Computed values

the reaction HCHO* → CH2* + O* on Ru(0001) precovered with 1.9 (EtCp) per nm², 1.59 nm² cell by harmonic transition-state theory on RPBE//rev-vdW-DF2 -> log10 k_f(200 °C) in s⁻¹ 0.1, log10 k_f(300 °C) in s⁻¹ 2.4, log10 k_f(400 °C) in s⁻¹ 4.1, base-10 logarithm of the per-site reverse rate constant in s⁻¹ at 300 °C and unit coverages -2.4
the reaction cyclo[CH(O)CHCHCHCHCH]* → C6H6* + O* on Mo(321) by harmonic transition-state theory on r2SCAN+rVV10//rev-vdW-DF2 (remark: the same calculation in rev-vdW-DF2 missed its lab check on barriers) -> log10 k_f(200 °C) in s⁻¹ 11.1, log10 k_f(300 °C) in s⁻¹ 11.6, log10 k_f(400 °C) in s⁻¹ 11.9, base-10 logarithm of the per-site reverse rate constant in s⁻¹ at 300 °C and unit coverages -3.9